Simulation summary

amorphous SiO2 with 4.1 OH per nm², reaction O-H* + O-SiHMe(OEt)* → (O)2SiHMe* + EtOH (later ligand exchange; following O-H* + SiHMe(OEt)2 → O-SiHMe(OEt)* + EtOH; the grafted Si is bonded to one O of the surface), 1.45 nm² cell by HSE06-D3(BJ)//r²SCAN+rVV10 (remark: r2SCAN+rVV10 missed its lab check on barriers; one patch of a glass that a learned potential made; the reference surface relaxed to a lower form) → Ea 1.49 eV, reverse barrier height measured from the adsorbed product state 1.01 eV
Ge(110), with one H on each top Ge atom, etch step (*Ge)(*GeH)GeBr2 + Br(g) → (*GeH)GeBr3 + *Ge• (Br• breaking the Ge-Ge back bond; once the site has reacted with 1 HBr), 1.36 nm² cell by r²SCAN+rVV10 (remark: this method missed its lab check on barriers; no saddle was found; semilocal DFT tends to lower or remove radicals' barriers) → energy barrier from the start of the reaction path 0.00 eV